According to r2SCAN, L12 Al₃Sc (remark: not checked against measurements) has a ballistic conductance per area (across the (001) plane) of 0.581 ×10¹⁵ S/m², a ballistic conductance per area (across the (110) plane) of 0.572 ×10¹⁵ S/m², a ballistic conductance per area (across the (111) plane) of 0.546 ×10¹⁵ S/m² and a ballistic conductance per area (mean over all planes) of 0.569 ×10¹⁵ S/m².
At the PBE0-D3(BJ)//ωB97X-D3(BJ) level, ion-pair production in the gas phase (e + Ru(CO)₄(PH₃) → PH₃⁺ + Ru(CO)₄⁻ + e) (remark: not checked against measurements) shows a thermochemical threshold energy at 0 K of 9.08 eV.
At the r2SCAN on HSE06 geometries level, the Al_C defect in cubic diamond (C) (charge 0, spin 1/2, about C3v symmetry, nucleus: C with 4 C at 1.53 to 1.55 Å, 2.34 Å from the atom with the most spin, mean of 3 alike) shows a net spin on the atom (in its Voronoi cell) of 0.038 electrons.
According to r2SCAN on HSE06 geometries, the V_Ga–V_P complex in zincblende GaP (charge +1, spin 1/2, about Cs symmetry, nucleus: P with 4 Ga at 2.36 to 2.38 Å, 3.86 Å from the atom with the most spin, mean of 2 alike) (remark: the isotropic part lacks core polarization) has an isotropic ³¹P hyperfine coupling a of 40.6 MHz and an axial ³¹P hyperfine coupling b (A∥ = a + 2b) of 17.9 MHz.
According to optB88-vdW//rev-vdW-DF2, NH₃ adsorbed on the Si-terminated CoSi₂(111) surface (remark: the same calculation in rev-vdW-DF2 missed its lab check) has an adsorption energy (negative if bound) of -0.84 eV.
According to HSE06 on r2SCAN geometries, an O atom (bonded to 1 In and 2 Ga; 3.34 Å from the defect) at an O vacancy holding one H (charge -1; as H on metal; the missing O was bonded to 1 In, 1 Ga and 2 Zn; nearest metals Zn at 1.9 Å, Zn at 1.9 Å, In at 2.5 Å, Ga at 2.9 Å and In at 3.4 Å) in a-In–Ga–Zn–O with cation ratio In:Ga:Zn = 1:1:2 (remark: such values missed their lab check; a learned potential made the glass; it may ionize in a larger cell; metals trap two of the electrons, and in HSE06 such forms are almost never as stable as charge +1; includes a lasting rearrangement of the glass) has a quadrupole coupling C_Q of ¹⁷O of 4.60 MHz.
According to r2SCAN+rVV10, wurtzite GaN with Sc on 41.7% of the cation sites, with the dopants filling whole columns along c (stress-free, Ga28Sc20N48 cell) has a mean Bader charge of Ga of 1.64 e, a mean Bader charge of Sc of 1.89 e and a mean Bader charge of N of -1.75 e.
According to RPBE//rev-vdW-DF2, SiCl₃F adsorbed on the Si-terminated NiSi₂(111) surface (remark: the same calculation in rev-vdW-DF2 missed its lab check) has an adsorption energy (negative if bound) of 0.22 eV and a formation energy (against HF(g), SiH4(g), HCl(g) and H2(g)) of -2.99 eV.
According to r2SCAN, an O atom (bonded to 1 In and 3 Zn; 3.04 Å from the defect) at interstitial H (charge +1; as a hydroxyl; nearest metals Ga at 2.4 Å, Zn at 2.4 Å, Zn at 2.6 Å, Zn at 2.9 Å and Zn at 3.2 Å) in melt-quenched amorphous InGaZnO₄ (quench rate 270 K/ps) (remark: not checked against measurements; a learned potential made the glass; without the cell's charged background, about 0.2 eV higher per unit of positive charge; with the core hole its sign may differ) has an initial-state O 1s binding-energy shift (relative to its element's mean in the defect-free film) of 0.11 eV and an initial-state O 1s binding-energy shift (relative to the same atom without the defect) of 0.03 eV.
At the r2SCAN with semicore states level, an O atom (bonded to 4 In at 2.12 to 2.40 Å) in amorphous form of In₂O₃ (defect-free, quenched sample 4) (remark: such values missed their lab check; a learned potential made the glass) shows a quadrupole coupling C_Q of ¹⁷O of 3.48 MHz.
According to rev-vdW-DF2, an adatom of Ni on free-standing monolayer 1T-PtS2 has a most stable charge with Fermi level in mid gap of 0.00 e.
According to LC-ωPBE-D3(BJ)/SMD//B3LYP-D4, the aqueous cleavage of the Ga-As bond of Ga(OH)2(H2O)-AsH2 (a cluster model of GaAs) by OH⁻ (3 further explicit waters, etchant at 1 mol/L, hydrolysis) (remark: this method missed its lab check; includes the metal's uptake of water; the metal may hold too few waters) has a Gibbs energy of the reactant complex relative to the separated reactants (25 °C) of -41.9 kJ/mol, a Gibbs energy of the first transition state relative to the separated reactants (Ga-O forms and Ga-As breaks, 25 °C) of 43.4 kJ/mol, a Gibbs energy of the intermediate relative to the separated reactants (with the bond broken and no new group other than water on the metal, 25 °C) of 27.6 kJ/mol, a Gibbs energy of the second transition state relative to the separated reactants (H transfer, 25 °C) of 26.6 kJ/mol and a Gibbs energy of the product complex relative to the separated reactants (25 °C) of -47.9 kJ/mol.